Simulation summary

crystal & symmetry & case & theory & theoretical band gap [eV] & expt. \\
\hline
InBP2 & P3m1 & +1.5% biaxial strain in the (0001) plane & DFT (PBEsol) & 0.00 & - \\
RhCoNi2Pt2 & Cm & - & HISS & 0.00 & - \\
cadmium lead tin sulfide Cd$_2$Pb$_3$Sn$_3$S$_8$ & Pmm2 & uniaxially strained by +1% along [100] & hybrid DFT (HSE06) & 0.19 & - \\
Al$_4$CaPd$_2$Si$_2$Sr & C2 & -1.2% equibiaxial strain in (100) & DFT (r2SCAN) & 0.00 & - \\
CSe2 & Pbcn & - & BEEF-vdW & 2.46 & - \\
Cu2CdSiTe4 & Ama2 & +2.25% shear strain between [100] and [010] & PBEsol+D3(BJ) & 0.36 & - \\
V2MoO6 & P-31m & +3.6% biaxial strain in the (0001) plane, other dimensions held & hybrid DFT (HSE06) & 0.00 & - \\
WAl$_5$ intermetallic & R32 & - & TM & 0.00 & - \\
Na3AuTe2 & I4132 & +3.6% [111] uniaxial strain & hybrid DFT (HSE06) & 2.87 & - \\
AgMgPS2O2 & C2 & - & DFT (PBEsol) & 2.40 & - \\
C$_{14}$H$_{18}$Br$_2$At$_2$N$_2$ & P-1 & - & r²SCAN0 & 4.27 & - \\
lanthanum yttrium scandium oxide La$_3$YSc$_2$O$_9$ & P3m1 & - & hybrid DFT (HSE06) & 5.05 & - \\
PdFeCo$_6$ intermetallic & Cmmm & - & AM05 & 0.00 & - \\
α-tetrathiafulvalene (C$_6$H$_4$S$_4$) & P2$_1$/c & 4 GPa & DD-r²SCANH & 2.30 & - \\
GePb$_7$Sn$_8$ & P-4 & - & LAK & 0.00 & - \\
InF3 & R-3c & -0.75% biaxial strain in the (0001) plane & DFT (PBEsol) & 4.11 & unstrained InF3 (R-3c): band gap 8.2 eV \\
Zr3TiC2Sn2 & P3m1 & +2.4% uniaxial strain along [11-20] & mTASK & 0.00 & - \\
Hf$_2$Co$_3$Ni$_4$ intermetallic & C2/m & - & OFR2 & 0.00 & - \\
Ca2Al2O5 & Immm & on the lattice of Sr2Al2O5 & DFT-LDA & 2.18 & - \\
rock-salt CdTe & Fm-3m & -0.75% biaxial strain in the (110) plane & DFT (PBEsol) & 0.00 & unstrained CdTe (sphalerite, F-43m): band gap 1.5 eV (at Γ) \\
NiOs$_2$PdSn$_4$Ta$_4$ & I-4 & - & r²SCAN0+SOC & 1.46 & - \\
sodium oxide (Na$_2$O) & Pnma & - & hybrid DFT (HSE06) & 3.37 & - \\
Ga$_5$InP$_2$Sb$_4$ & P3m1 & lattice fixed to that of InGa$_5$P$_2$As$_4$ & DFT (r2SCAN) & 0.00 & - \\
titanium copper boride Ti$_2$Cu$_6$B & Fm-3m & lattice fixed to that of Ti$_2$Ir$_6$B & DFT (PBEsol) & 0.00 & - \\
C18H14O2Se2 & P-1 & -1.5% biaxial strain in the (010) plane & PBEsol+D3(BJ) & 0.57 & - \\
Zr$_5$W$_2$ intermetallic & R-3m & - & HISS & 0.00 & - \\
C$_8$H$_{20}$AsLiO$_4$ & C2/c & 6 GPa & HSE06+D3(BJ) & 1.05 & - \\
InMn2Rh3 & P4/mmm & +0.8% uniaxial strain along [001] & DFT (PBEsol) & 0.00 & - \\
STe$_3$Zn$_4$ & R3m & - & B3LYP & 1.73 & - \\
C$_{10}$H$_8$N$_2$Te$_2$ & P2$_1$/c & - & MS0 & 2.72 & - \\
Al$_7$As$_3$Sb$_4$ & R3 & - & HSEsol & 1.76 & - \\
Ta2O5 & P-1 & on the lattice of V2O5 & GW (G₀W₀@HSE06) & 5.53 & unstrained Ta2O5 (phase not stated): band gap 3.9 eV \\